Calculated properties

| crystal | system | method | remark | ¹⁷O quadrupole coupling C_Q (eQV_zz/h) [MHz] |
|---|---|---|---|---|
| amorphous InGaZnO4 quenched at 3 K/ps | O atom (bonded to 2 In, 1 Ga and 1 Zn; 2.95 Å from the defect) at an O vacancy holding one H (charge +1; as H on metal; the missing O was bonded to 2 In, 1 Ga and 1 Zn; nearest metals In at 2.1 Å, Zn at 2.2 Å, Ga at 2.2 Å, In at 2.8 Å and Ga at 3.3 Å) | HSE06 on r2SCAN geometries | such values missed their lab check; a learned potential made the glass; includes a lasting rearrangement of the glass | 3.61 |